Computed values

Q: What does hybrid DFT (HSE06) give for La2CI2 (space group P-3m1)?
A: The calculated minimum direct band gap is 0.95 eV.

Q: What does hybrid DFT (HSE06) give for Sr2LuAlO5 (space group Ima2)?
A: The calculated minimum direct band gap is 4.14 eV.

Task: estimate the hybrid DFT (HSE06) result for delafossite AgO2Sc.
Answer: calculated minimum direct band gap 4.16 eV

Q: What does hybrid DFT (HSE06) give for Bi2Mn2Se5 (space group P-3m1, trigonal)?
A: The calculated minimum direct band gap is 0.78 eV.

Task: estimate the hybrid DFT (HSE06) result for AgCl3Mn (space group R3c, rhombohedral).
Answer: calculated minimum direct band gap 4.45 eV

Task: estimate the DFT (PBE) result for IK2O6Y (space group Fm-3m, cubic).
Answer: calculated minimum direct band gap 2.05 eV

Q: What does HSE06+D3 give for Bi2I2STe (space group Pmn21, orthorhombic)?
A: The calculated minimum direct band gap is 1.98 eV, the density is 7.24 g/cm3 and the energy above the convex hull of competing phases is 28 meV/atom.

Task: estimate the hybrid DFT (HSE06) result for Cl6Cs2LiRh (space group P-3m1, trigonal).
Answer: calculated minimum direct band gap 3.46 eV

Q: What does hybrid DFT (HSE06) give for As2CsTa (space group I-42d, tetragonal)?
A: The calculated minimum direct band gap is 0.68 eV.

Q: What does hybrid DFT (HSE06) give for KSbSe2 (space group C2/c, monoclinic)?
A: The calculated minimum direct band gap is 1.87 eV.

Task: estimate the hybrid DFT (HSE06) result for yttrium borate (space group P212121, orthorhombic).
Answer: calculated minimum direct band gap 6.98 eV

Task: estimate the hybrid DFT (HSE06) result for Ra3IBr5 (space group Amm2).
Answer: calculated minimum direct band gap 4.67 eV

Q: What does r2SCAN+rVV10 give for Cs3I5Mn (space group I4/mcm, tetragonal)?
A: The calculated minimum direct band gap is 3.26 eV.

Q: What does hybrid DFT (HSE06) give for alpha-gallium(III) oxide?
A: The calculated minimum direct band gap is 4.89 eV, the density is 6.47 g/cm3 and the energy above the convex hull of competing phases is 28 meV/atom.
As measured, Ga2O3 (R-3c) has a smallest direct gap of 5.32 eV (corundum) and a density of 6.4666 g/cm³ (α, corundum).

Q: What does hybrid DFT (HSE06) give for CsHgS3Y (space group Cmcm, orthorhombic)?
A: The calculated minimum direct band gap is 3.06 eV.

Q: What does r2SCAN+rVV10 give for InI (space group Cmcm)?
A: The calculated minimum direct band gap is 1.40 eV.

Task: estimate the r2SCAN+D4 result for P2S8 (space group Cc, monoclinic).
Answer: calculated minimum direct band gap 2.03 eV

Q: What does r2SCAN+U+rVV10 give for chromium vanadate (space group Cc, monoclinic)?
A: The calculated minimum direct band gap is 0.98 eV.

Q: What does hybrid DFT (HSE06) give for HgCl (space group C2/c)?
A: The calculated minimum direct band gap is 3.36 eV.

Task: estimate the hybrid DFT (HSE06) result for AgRb2S4Ta (space group Fddd, orthorhombic).
Answer: calculated minimum direct band gap 3.32 eV, calculated band gap with SOC 3.13 eV, density 3.92 g/cm3 and energy above the convex hull of competing phases 28 meV/atom

Q: What does DFT (r2SCAN) give for Ba2InO6Pa (space group Fm-3m, cubic)?
A: The calculated minimum direct band gap is 3.67 eV.

Task: estimate the r2SCAN+D4 result for Cl7NP2 (space group R-3, rhombohedral).
Answer: calculated minimum direct band gap 2.59 eV

Q: What does hybrid DFT (HSE06) give for Zn3TaO3F5 (space group Pmm2)?
A: The calculated minimum direct band gap is 5.18 eV.

Task: estimate the hybrid DFT (HSE06) result for GaK2NaP2 (space group Ibam, orthorhombic).
Answer: calculated minimum direct band gap 2.16 eV